{"compound": "α-Al2O3", "system": "Re_Al center, with the pure elements as reservoirs", "method": "hybrid DFT (HSE06)", "remark": "a hybrid suits this metal reservoir poorly; not checked against measurements", "formation energy in the +3 charge state with the Fermi level at the valence band maximum [eV]": -0.18}
{"compound": "2H-MoSe2", "space_group": "P6_3/mmc", "system": "Pt_i center, in the growth that favours it most, with chemical potentials relative to the elements of -0.12 eV for Pt", "method": "r2SCAN+rVV10 with HSE06 band edges", "remark": "a lower state may be missing; the defect may not keep this charge in a larger cell; not checked against measurements", "formation energy in the +2 charge state with the Fermi level at the valence band maximum [eV]": 2.47, "formation energy in the +1 charge state with the Fermi level at the valence band maximum [eV]": 2.18}
{"compound": "rhombohedral ZnInGaO4 (zinc indium gallium oxide)", "space_group": "R3m", "system": "Ba_In center, with the pure elements as reservoirs", "method": "hybrid DFT (HSE06)", "remark": "not checked against measurements", "formation energy in the +1 charge state with the Fermi level at the valence band maximum [eV]": 0.67}
{"compound": "cubic ordered Ga0.25Al0.75P", "space_group": "P-43m", "system": "Li_Al center, an ordered alloy, with the pure elements as reservoirs", "method": "hybrid DFT (HSE06)", "remark": "not converged with the cell's size; not checked against measurements", "formation energy in the 0 charge state with the Fermi level at the valence band maximum [eV]": 3.40}
{"compound": "cubic ordered Mg0.25Zn0.75Se", "space_group": "P-43m", "system": "Ca_Mg center, an ordered alloy, in the growth that favours it most, with chemical potentials relative to the elements of -2.92 eV for Ca and -1.24 eV for Mg", "method": "r2SCAN with HSE06 band edges", "remark": "not checked against measurements", "formation energy in the +2 charge state with the Fermi level at the valence band maximum [eV]": 2.11, "formation energy in the 0 charge state with the Fermi level at the valence band maximum [eV]": 1.16, "formation energy (E_F = E_g/2) [eV]": 1.16}
{"compound": "monoclinic WO3 (tungsten oxide)", "space_group": "P2_1/c", "system": "Cd_W center, with the pure elements as reservoirs", "method": "hybrid DFT (HSE06)", "remark": "a hybrid suits this metal reservoir poorly; not checked against measurements", "formation energy in the 0 charge state with the Fermi level at the valence band maximum [eV]": 10.04, "formation energy in the -4 charge state with the Fermi level at the valence band maximum [eV]": 16.83}
{"compound": "ferroelectric LiNbO3", "space_group": "R3c", "system": "Fe on Li's site, with the pure elements as reservoirs", "method": "hybrid DFT (HSE06)", "remark": "an unsure finite-size correction; a hybrid suits this metal reservoir poorly; not checked against measurements", "formation energy in the +7 charge state with the Fermi level at the valence band maximum [eV]": -9.07}
{"compound": "cubic ordered AlSb0.75As0.25", "space_group": "P-43m", "system": "Pt_Al center, an ordered alloy, in the growth that favours it most, with chemical potentials relative to the elements of -1.91 eV for Pt and -0.48 eV for Al", "method": "r2SCAN+rVV10 with HSE06 band edges", "remark": "not checked against measurements", "formation energy in the +1 charge state with the Fermi level at the valence band maximum [eV]": 2.66, "formation energy in the 0 charge state with the Fermi level at the valence band maximum [eV]": 3.12, "formation energy in the -1 charge state with the Fermi level at the valence band maximum [eV]": 3.95, "formation energy in the -2 charge state with the Fermi level at the valence band maximum [eV]": 5.44, "formation energy in the -3 charge state with the Fermi level at the valence band maximum [eV]": 7.33, "formation energy (E_F = E_g/2) [eV]": 3.12}
{"compound": "B1 PbS", "system": "Ru_Pb center, in the growth that favours it most, with chemical potentials relative to the elements of 0 eV for Ru and -0.23 eV for Pb", "method": "r2SCAN+rVV10 with HSE06 band edges", "remark": "not checked against measurements", "formation energy in the -3 charge state with the Fermi level at the valence band maximum [eV]": 5.36, "formation energy in the -4 charge state with the Fermi level at the valence band maximum [eV]": 6.44, "formation energy (E_F = E_g/2) [eV]": 2.27}
{"compound": "3R-MoS2", "space_group": "R3m", "system": "Sr on Mo's site, in the growth that favours it most, with chemical potentials relative to the elements of -4.94 eV for Sr and -2.97 eV for Mo", "method": "r2SCAN+rVV10 with HSE06 band edges", "remark": "not checked against measurements", "formation energy in the -1 charge state with the Fermi level at the valence band maximum [eV]": 6.65, "formation energy in the -2 charge state with the Fermi level at the valence band maximum [eV]": 7.39, "formation energy (E_F = E_g/2) [eV]": 5.93}
{"compound": "ceria (CeO2)", "system": "Pd_i center, in the growth that favours it most, with chemical potentials relative to the elements of 0 eV for Pd", "method": "r2SCAN with HSE06 band edges", "remark": "a lower state may be missing; not checked against measurements", "formation energy in the +3 charge state with the Fermi level at the valence band maximum [eV]": -2.09, "formation energy in the +2 charge state with the Fermi level at the valence band maximum [eV]": -0.83, "formation energy in the +1 charge state with the Fermi level at the valence band maximum [eV]": 1.30, "formation energy in the 0 charge state with the Fermi level at the valence band maximum [eV]": 3.81, "formation energy in the -1 charge state with the Fermi level at the valence band maximum [eV]": 6.57, "formation energy (E_F = E_g/2) [eV]": 2.80}
{"compound": "cubic Dy2O3 (dysprosium oxide)", "space_group": "Ia-3", "system": "P_i center, with chemical potentials relative to the elements of 0 eV for P", "method": "r2SCAN with HSE06 band edges", "remark": "a lower state may be missing; the guest's 4f shell is frozen; not checked against measurements", "formation energy in the +1 charge state with the Fermi level at the valence band maximum [eV]": 0.49}
{"compound": "Ga3AlP4", "space_group": "P-43m", "system": "B on Ga's site, an ordered alloy, in the growth that favours it most, with chemical potentials relative to the elements of -0.26 eV for B and -0.35 eV for Ga", "method": "r2SCAN with HSE06 band edges", "remark": "not checked against measurements", "formation energy in the 0 charge state with the Fermi level at the valence band maximum [eV]": 1.31, "formation energy (E_F = E_g/2) [eV]": 1.31}
{"compound": "zinc-blende ZnTe", "system": "Au_i center, in the growth that favours it most, with chemical potentials relative to the elements of 0 eV for Au", "method": "r2SCAN+rVV10 with HSE06 band edges", "remark": "a lower state may be missing; not checked against measurements", "formation energy in the +1 charge state with the Fermi level at the valence band maximum [eV]": 0.75, "formation energy in the -1 charge state with the Fermi level at the valence band maximum [eV]": 4.16}
{"compound": "cristobalite-like GeSe2", "space_group": "I-42d", "system": "Li_i center, in the growth that favours it most, with chemical potentials relative to the elements of -2.03 eV for Li", "method": "r2SCAN+rVV10 with HSE06 band edges", "remark": "a lower state may be missing; not checked against measurements", "formation energy in the +1 charge state with the Fermi level at the valence band maximum [eV]": -0.93, "formation energy (E_F = E_g/2) [eV]": 0.26}
{"compound": "monoclinic As2Se3", "space_group": "C2/m", "system": "Ta_i center, in the growth that favours it most, with chemical potentials relative to the elements of -2.43 eV for Ta", "method": "r2SCAN+rVV10 with HSE06 band edges", "remark": "a lower state may be missing; not checked against measurements", "formation energy in the +4 charge state with the Fermi level at the valence band maximum [eV]": 0.42}
{"compound": "wurtzite InN", "space_group": "P6_3mc", "system": "Ir_In center, with chemical potentials relative to the elements of -1.17 eV for Ir and 0 eV for In", "method": "r2SCAN with HSE06 band edges + a hydrogenic model with r2SCAN's band mass", "remark": "an unsure finite-size correction; not checked against measurements", "formation energy in the +1 charge state with the Fermi level at the valence band maximum [eV]": 2.79, "formation energy in the 0 charge state with the Fermi level at the valence band maximum [eV]": 3.46}
{"compound": "luzonite Ga0.75Al0.25As", "system": "Se_As center, an ordered alloy, in the growth that favours it most, with chemical potentials relative to the elements of -1.45 eV for Se and -0.9 eV for As", "method": "r2SCAN with HSE06 band edges + a hydrogenic model with r2SCAN's band mass", "remark": "not checked against measurements", "formation energy in the 0 charge state with the Fermi level at the valence band maximum [eV]": 1.24}
{"compound": "monoclinic ordered Sc0.125Al0.875N", "space_group": "Cm", "system": "Ag_Al center, an ordered alloy, on the 2a site with 4 N neighbours at a mean 1.91 Å, in the growth that favours it most, with chemical potentials relative to the elements of 0 eV for Ag and -2.23 eV for Al", "method": "r2SCAN with HSE06 band edges + a polaron self-interaction correction", "remark": "the host itself is unstable; the chemical potentials are unsure; not checked against measurements", "formation energy in the -1 charge state with the Fermi level at the valence band maximum [eV]": 7.26}
{"compound": "α-Ga2O3", "space_group": "R-3c", "system": "Pt_i center, with the pure elements as reservoirs", "method": "hybrid DFT (HSE06)", "remark": "a lower state may be missing; a hybrid suits this metal reservoir poorly; not checked against measurements", "formation energy in the +2 charge state with the Fermi level at the valence band maximum [eV]": 0.90, "formation energy in the 0 charge state with the Fermi level at the valence band maximum [eV]": 7.70}
{"compound": "ζ-Nb2O5", "system": "W_i center, with the pure elements as reservoirs", "method": "hybrid DFT (HSE06)", "remark": "a lower state may be missing; a hybrid suits this metal reservoir poorly; not checked against measurements", "formation energy in the +2 charge state with the Fermi level at the valence band maximum [eV]": -5.15, "formation energy in the 0 charge state with the Fermi level at the valence band maximum [eV]": 1.94}
{"compound": "cubic SrTiO3", "space_group": "Pm-3m", "system": "Rh_Ti center, in the growth that favours it most, with chemical potentials relative to the elements of -0.58 eV for Rh and -8.49 eV for Ti", "method": "r2SCAN with HSE06 band edges", "remark": "not checked against measurements", "formation energy in the +2 charge state with the Fermi level at the valence band maximum [eV]": -2.07, "formation energy in the +1 charge state with the Fermi level at the valence band maximum [eV]": -1.17, "formation energy in the 0 charge state with the Fermi level at the valence band maximum [eV]": 0.03, "formation energy in the -1 charge state with the Fermi level at the valence band maximum [eV]": 1.47, "formation energy (E_F = E_g/2) [eV]": -0.20}
{"compound": "orthorhombic PbZrO3 (lead zirconium oxide)", "space_group": "Pbam", "system": "Fe_Zr center, in the growth that favours it most, with chemical potentials relative to the elements of -2.59 eV for Fe and -9.04 eV for Zr", "method": "r2SCAN with HSE06 band edges", "remark": "not checked against measurements", "formation energy in the +3 charge state with the Fermi level at the valence band maximum [eV]": -0.52, "formation energy in the +1 charge state with the Fermi level at the valence band maximum [eV]": 0.44, "formation energy in the 0 charge state with the Fermi level at the valence band maximum [eV]": 1.12, "formation energy in the -1 charge state with the Fermi level at the valence band maximum [eV]": 1.96, "formation energy in the -2 charge state with the Fermi level at the valence band maximum [eV]": 4.75, "formation energy in the -3 charge state with the Fermi level at the valence band maximum [eV]": 8.40}
{"compound": "LiNbO3-type LiTaO3", "system": "Cu_Ta center, in the growth that favours it most, with chemical potentials relative to the elements of -0.47 eV for Cu and -8.51 eV for Ta", "method": "r2SCAN with HSE06 band edges", "remark": "not checked against measurements", "formation energy in the -2 charge state with the Fermi level at the valence band maximum [eV]": 7.47, "formation energy in the -3 charge state with the Fermi level at the valence band maximum [eV]": 10.22, "formation energy in the -4 charge state with the Fermi level at the valence band maximum [eV]": 14.43, "formation energy (E_F = E_g/2) [eV]": 2.04}